First-principles data

* Ti$_{2}$RuMoN$_{2}$ (Imm2, #44): LDA N(E) within ~0.2 eV of E$_{F}$ 0.398 states/eV per atom
* wolfram (Pm$\bar{3}$n, #223): PBEsol N(E) within ~0.2 eV of E$_{F}$ 0.308 states/eV per atom
* SrMoF$_{6}$ (I4/m, #87): r2SCAN (remark: doubtful: the run may have ended in a false, metastable or unconverged electronic or spin state) N(E) within ~0.2 eV of E$_{F}$ 0.716 states/eV per atom, near-E$_{F}$ spin polarization 100 %
* Zr$_{2}$MoS$_{6}$ (C2/m, #12): TASK N(E) within ~0.2 eV of E$_{F}$ 0.330 states/eV per atom, near-E$_{F}$ spin polarization 99.99 %, largest local spin magnetic moment μ$_{spin}$ 1.867 μ_B
* Y$_{2}$CuAu (Fm$\bar{3}$m, #225), using the Y$_{2}$CuGa cell parameters: MS-PBEl N(E) within ~0.2 eV of E$_{F}$ 0.546 states/eV per atom, mean Fermi speed 4.786 10⁵ m/s
* HfSeTe (P3m1, #156), uniaxial strain ∥ [11$\bar{2}$0]: +2.4%: LDA N(E) within ~0.2 eV of E$_{F}$ 0.231 states/eV per atom
* MnGa (Cmcm), +2.4% shear strain between [100] and [010]: TM N(E) within ~0.2 eV of E$_{F}$ 0.673 states/eV per atom, mean Fermi speed 4.088 10⁵ m/s, near-E$_{F}$ spin polarization -34.44 %, largest local spin magnetic moment μ$_{spin}$ 3.155 μ_B
* Ti$_{2}$InC (P6$_{3}$/mmc, #194), uniaxially strained by -2.25% along [0001], zero transverse strain: LDA N(E) within ~0.2 eV of E$_{F}$ 0.304 states/eV per atom, total energy per atom referenced to zero strain 6.886 meV/atom, uniaxial stress (tension positive) -6.737 GPa
* Ba$_{2}$RuZnO$_{6}$ (Fm$\bar{3}$m, #225), uniaxially strained by +2% along [111], zero transverse strain: HSE06 (remark: not the ground state; doubtful: the run may have ended in a false, metastable or unconverged electronic or spin state) N(E) within ~0.2 eV of E$_{F}$ 0.315 states/eV per atom, total energy per atom referenced to zero strain -1.972 meV/atom
* MgTaRh$_{2}$ (P4/mmm, #123): LDA (VWN) N(E) within ~0.2 eV of E$_{F}$ 0.817 states/eV per atom, mean Fermi speed 3.330 10⁵ m/s
* CaAg$_{5}$Si (P4/mmm, #123): HSE12s N(E) within ~0.2 eV of E$_{F}$ 0.236 states/eV per atom
* MgRuSn (Pmmm, #47), using the MgRuGa cell parameters: HISS N(E) within ~0.2 eV of E$_{F}$ 0.297 states/eV per atom, mean Fermi speed 9.624 10⁵ m/s
* W$_{3}$Ti (Pm$\bar{3}$n, #223): HSE12s N(E) within ~0.2 eV of E$_{F}$ 0.883 states/eV per atom
* In3AlN2SbP (Cm): PBEsol N(E) within ~0.2 eV of E$_{F}$ 0.130 states/eV per atom
* W$_{2}$RuN (P$\bar{6}$m2, #187): HSE06 N(E) within ~0.2 eV of E$_{F}$ 0.389 states/eV per atom, mean Fermi speed 5.143 10⁵ m/s, Hill shear modulus 159.6 GPa, E$_{VRH}$ 419.0 GPa, elastic modulus C$_{11}$ 537.8 GPa, elastic modulus C$_{12}$ 317.2 GPa
* Nb2Pd3 (Immm): PBEsol N(E) within ~0.2 eV of E$_{F}$ 0.705 states/eV per atom, Hill shear modulus 82.40 GPa, E$_{VRH}$ 219.4 GPa, Poisson's ratio (Voigt–Reuss–Hill average) 0.331, aggregate compressional wave velocity V$_{P}$ 5.495 km s⁻¹, transverse elastic wave velocity in the polycrystal 2.761 km s⁻¹
* La$_{3}$Pb$_{2}$Ga (P$\bar{3}$m1, #164): PBEsol N(E) within ~0.2 eV of E$_{F}$ 0.988 states/eV per atom
* BaRh$_{2}$Sn$_{2}$ (I4/mmm, #139): r2SCAN N(E) within ~0.2 eV of E$_{F}$ 0.399 states/eV per atom
* Nb2Mo4RuPt (Pmmm): rMS-RPBEl N(E) within ~0.2 eV of E$_{F}$ 1.033 states/eV per atom
* TaAgCu$_{2}$ (P4/mmm, #123): OFR2 N(E) within ~0.2 eV of E$_{F}$ 0.642 states/eV per atom, mean Fermi speed 4.923 10⁵ m/s
* NbZrTa$_{2}$N$_{4}$ (Pmm2, #25): AM05 N(E) within ~0.2 eV of E$_{F}$ 0.330 states/eV per atom
* In$_{3}$GaN$_{3}$Sb (Pm, #6): BEEF-vdW N(E) within ~0.2 eV of E$_{F}$ 0.190 states/eV per atom
* Au2Ag2In (C2/m): HSE06 N(E) within ~0.2 eV of E$_{F}$ 0.239 states/eV per atom
* YAlGe (Cmcm): AM05 N(E) within ~0.2 eV of E$_{F}$ 0.294 states/eV per atom
* Ag$_{2}$Au (I4/mmm, #139), (001) plane strained biaxially by +1%: HSE06 N(E) within ~0.2 eV of E$_{F}$ 0.205 states/eV per atom, mean Fermi speed 13.87 10⁵ m/s, total energy per atom referenced to zero strain 1.121 meV/atom, mean in-plane normal stress in the tension-positive convention 1.101 GPa
* NbMoSSe3 (P3m1): SOGGA N(E) within ~0.2 eV of E$_{F}$ 0.505 states/eV per atom
* hexagonal Sb2Te (P-3m1), -0.75% biaxial strain in the (10-10) plane: r2SCAN+D3(BJ) N(E) within ~0.2 eV of E$_{F}$ 0.075 states/eV per atom, total energy per atom referenced to zero strain 0.643 meV/atom, mean in-plane normal stress in the tension-positive convention -0.417 GPa
* K$_{2}$CdF$_{6}$ (Fm$\bar{3}$m, #225): r2SCAN (remark: doubtful: a missing or small moment may come from starting with too little spin, or none) N(E) within ~0.2 eV of E$_{F}$ 0.870 states/eV per atom
* TaRu$_{2}$Al$_{3}$ (P4mm, #99): MS-B86bl N(E) within ~0.2 eV of E$_{F}$ 0.342 states/eV per atom
* ZrCdGa$_{2}$ (P4/mmm, #123): r2SCAN+SOC N(E) within ~0.2 eV of E$_{F}$ 0.280 states/eV per atom
* TiNi$_{5}$P (P4/mmm, #123): vdW-DF-C09 N(E) within ~0.2 eV of E$_{F}$ 0.523 states/eV per atom
* Lu$_{3}$HfPd$_{4}$ (Cm, #8), uniaxial strain ∥ [001]: +1.6%: r2SCAN+SOC N(E) within ~0.2 eV of E$_{F}$ 0.559 states/eV per atom